{"compound": "4H-SiC/amorphous Ta0.6Nd0.4O1.28N0.55 interface", "method": "r²SCAN with hybrid band edges", "remark": "a learned potential made the glass; this method failed a lab check: barrier for electrons; 4f levels left out", "conduction band offset (CBO, Ta0.6Nd0.4O1.28N0.55 relative to 4H-SiC) [eV]": -0.441}
{"compound": "hexagonal Ti(0001) grown on hexagonal MoSe2(0001)", "method": "r²SCAN+rVV10", "remark": "this method failed a lab check: work of separation", "work of separation W_sep [J/m^2]": 1.77}
{"compound": "tetragonal RuO2(101) deposited on tetragonal ZnSb2O6(101), lattice match 2", "method": "r²SCAN+rVV10 with HSE06 band edges", "remark": "this method failed a lab check: a barrier's change between two metals on one substrate", "Schottky barrier Φn [eV]": -0.0349, "Schottky barrier Φp [eV]": 2.85}
{"compound": "cubic ZnS(111)A/tetragonal TeO2(110)", "method": "r²SCAN+rVV10 with HSE06 band edges", "barrier height for holes going from ZnS to TeO2 [eV]": -0.428, "barrier height for electrons going from TeO2 to ZnS [eV]": -1.15}
{"compound": "hexagonal CaAgAs(0001)/orthorhombic Cu3AsS4(010)", "method": "r²SCAN+rVV10 with HSE06 band edges", "barrier height for holes going from CaAgAs to Cu3AsS4 [eV]": 0.825}
{"compound": "hexagonal NbAu2(10-10) grown on trigonal MgO2H2(0001)", "method": "r²SCAN+rVV10", "minimum distance across the interface d_min [Å]": 1.86, "interface dipole Δ [eV]": 3.85}
{"compound": "hexagonal Mg(10-10) deposited on cubic NaI(100)", "method": "r²SCAN+rVV10 with HSE06 band edges", "remark": "this method failed a lab check: a barrier's change between two metals on one substrate", "Schottky barrier Φn [eV]": 1.40, "Schottky barrier Φp [eV]": 3.07}
{"compound": "β-(Al0.125Ga0.875)2O3/β-AlIn0.5Ga0.5O3 heterojunction on a (001) β-Ga2O3 substrate", "method": "a dielectric-dependent hybrid+SOC", "remark": "this method failed a lab check: barrier for holes", "barrier height for holes going from β-(Al0.125Ga0.875)2O3 to β-AlIn0.5Ga0.5O3 [eV]": -0.0639}
{"compound": "cubic Mo(100) grown on cubic Ta(100), lattice match 4", "method": "r²SCAN+rVV10", "work of separation W_sep [J/m^2]": 7.13, "minimum distance across the interface d_min [Å]": 2.81, "CPD [eV]": -0.0818}
{"compound": "rhombohedral GaF3(0001)/cubic CdTe(111)B", "method": "r²SCAN+rVV10 with HSE06 band edges", "barrier height for holes going from GaF3 to CdTe [eV]": -5.33, "barrier height for electrons going from CdTe to GaF3 [eV]": 1.14}
{"compound": "cubic BaF2(111)/monoclinic As2S3(010)", "method": "r²SCAN+rVV10 with HSE06 band edges", "barrier height for holes going from BaF2 to As2S3 [eV]": -2.85, "barrier height for electrons going from As2S3 to BaF2 [eV]": 3.28}
{"compound": "cubic ZnTe(110) grown on rhombohedral RbNdSe2(10-14)", "method": "r²SCAN+rVV10", "work of separation W_sep [J/m^2]": 0.402, "minimum distance across the interface d_min [Å]": 2.52, "interface dipole Δ [eV]": 1.14}